Simulation summary

Task: estimate the r²SCAN+rVV10 with HSE06 band edges result for an Ag monovacancy in AgCu2NbSe4 [#111].
Answer: transition level above valence band (0/-1) 0.22 eV and transition level below conduction band (0/-1) 1.80 eV

Q: What does r2SCAN meta-GGA give for a (100)-oriented surface of La2Cu2In [#127] (La termination above Cu)?
A: The surface energy is 1.16 J/m2.

Q: What does r²SCAN with HSE06 band edges give for a P-on-S antisite in Ga3Al2P3S3 [#25] (site 2h at 0.5 0.34 0.73, in the growth that favours it most) (remark: further charges may be stable)?
A: The formation energy with Fermi level at valence band top (charge +1) is 1.43 eV, the formation energy with Fermi level at valence band top (charge 0) is 1.08 eV and the formation energy with Fermi level at valence band top (charge -1) is 2.04 eV.

Q: What does r²SCAN+rVV10 with HSE06 band edges give for a N-on-Se substitution in orthorhombic silicon(IV) selenide (remark: further charges may be stable)?
A: The zero phonon line (electron capture at charge 0) is 1.58 eV, the relaxation energy (electron capture at charge 0) is 0.76 eV, the mean phonon energy (electron capture at charge 0) is 48 meV, the classical barrier to nonradiative capture (electron capture at charge 0) is 0.22 eV, the emission peak if radiative (electron capture at charge 0) is 0.82 eV and the emission width at 300 K (electron capture at charge 0) is 0.53 eV.

Task: estimate the HSE06 hybrid DFT result for a (001)-oriented surface of GdLuO3 [#62] (2 O termination above O, from the bulk band edges).
Answer: ionization potential 6.42 eV

Q: What does HSE06 hybrid DFT give for a Ca monovacancy in Ca4AsPO [#107] (site 4b at 0 0.5 0.17)?
A: The transition level above valence band (-1/-2) is 0.06 eV and the transition level below conduction band (-1/-2) is 1.97 eV.

Q: What does r²SCAN+rVV10 with HSE06 band edges give for a vanadium-on-Mg substitution in Mg3HgSe4 [#31] (site 4b at 0.25 0.33 0.5)?
A: The transition level above valence band (+2/+1) is 0.38 eV, the transition level below conduction band (+2/+1) is 2.19 eV, the transition level above valence band (+1/0) is 1.84 eV and the transition level below conduction band (+1/0) is 0.72 eV.

Task: estimate the r2SCAN meta-GGA result for the (110) surface of HfTi3N4 [Cmmm] (ending in half a plane of Ti over 2 N).
Answer: outer atoms move out from slab middle (Ti) -0.29 Å

Q: What does r2SCAN meta-GGA give for a (011)-oriented surface of La7GdO12 [#24] (La4O6 termination above LaO2, from the bulk band edges)?
A: The electron affinity is 0.48 eV.

Q: What does r²SCAN+rVV10 give for C16H16Ag2F6N2O6S4 [P-1]?
A: The layer spacing in the crystal is 10.78 Å and the shortest contact between layers is 2.15 Å.

Task: estimate the r²SCAN+rVV10 result for a pair of Ba_Pt and Pt_Ba antisite defects in Ba2Pt [#166] (charge: 0).
Answer: energy to exchange two nearby atoms 4.87 eV

Task: estimate the r²SCAN with HSE06 band edges result for an interstitial Cu atom in w-boron nitride (in the growth that favours it most).
Answer: formation energy with Fermi level in mid gap 13.74 eV